formula; space group; case; method; remark; result
clean (111) surface of platinum; -; "surface Pt atom (bonded to 9 Pt, and to O of the adsorbate; level with the adsorbate-free surface's top heavy atom) beside intact adsorbed MeOH, surface coverage 0.94 nm⁻²"; r²SCAN on r²SCAN+rVV10 geometries; -; "net Bader charge of the platinum atom in the ground state 0.10 e; Bader charge on Pt in the core-hole state, including the charge of the hole 0.13 e"
titanium silicon carbide (Ti3SiC2); P63/mmc, hexagonal; Pt_i; r2SCAN; -; "Pt Bader charge -2.01 e; μ(Pt) 0 μB; defect relaxation volume 14.3 Å3; shortest Pt-Si interatomic distance 2.31 Å; shortest Pt-Ti interatomic distance 2.52 Å"
ruthenium (Ru); P63/mmc, hexagonal; cleavage through a sheet of Pt on Ru sites in the (0001) plane, Pt at the cleaved surface after relaxation, Pt areal density 3.95 nm⁻², i.e. 1 per 4 in-plane primitive cells, uncharged cell, interlayer spacing 2.13 Å at the cut; r2SCAN; -; "Pt Bader charge -0.57 e; shortest Pt-Ru interatomic distance 2.687 Å; height h_Pt above the highest host surface atom 0.13 Å"
clean (110) surface of molybdenum; -; Pt atom (bonded to 4 C, and to 4 Mo of the surface) of intact adsorbed Pt(MeCp)Me3, surface coverage 0.89 nm⁻²; r²SCAN on r²SCAN+rVV10 geometries; partly dissociated, with a bond stretched by over 18%; "net Bader charge of the platinum atom in the ground state -0.02 e; Bader charge on Pt in the core-hole state, including the charge of the hole 0.02 e; ΔN_Bader of the adsorbate (core-hole state minus ground state, overestimates charge transfer) 0.77"
monoclinic HfO2(010) film contacted on both sides by Pt(111); -; "Pt atom (bonded to 1 F at 2.24 Å and 9 Pt at 2.65 to 3.02 Å; bonded to the added F; 0.3 Å into the electrode from the electrode's outer plane) at interstitial F (1.9 Å into the monoclinic HfO2(010) from the electrode's outer plane) in a stack"; r2SCAN; one small model of the interface; ground-state net Bader charge on the platinum atom 0.07 e
bare Si(100), with buckled dimers (p(2×2)); -; Pt atom (bonded to 5 C, and to Si of the surface) of intact adsorbed Pt(MeCp)Me3, coverage 0.85 per nm²; r²SCAN on r²SCAN+rVV10 geometries; "partly dissociated, with a bond stretched by over 18%; at best metastable, as a reacted form is lower"; "net Bader charge of the platinum atom in the ground state -0.08 e; Bader charge on Pt in the core-hole state, including the charge of the hole 0.02 e; ΔN_Bader of the adsorbate (core-hole state minus ground state, overestimates charge transfer) 0.31"
tantalum nitride (TaN); P-6m2, hexagonal; cleavage through a sheet of Pt on Ta sites in the (10-10) plane, WC-type structure, 2.95 Pt per nm² or 1 per 4 primitive cells of the plane, neutral cell, cut between atomic planes 1.70 Å apart, with N outermost on one side and Ta on the other, with Pt in the crystal before cleaving; r2SCAN; r2SCAN probably overstates the clean faces' magnetism; "Pt Bader charge -0.20 e; shortest Pt-N interatomic distance 2.245 Å; elongation along the sheet normal 0.05 Å"
niobium disilicide (NbSi2); P6222, hexagonal; Pt_i; r2SCAN; -; "Pt Bader charge -2.94 e; μ(Pt) 0 μB; defect relaxation volume 26.3 Å3; shortest Pt-Si interatomic distance 2.23 Å; shortest Pt-Nb interatomic distance 2.75 Å"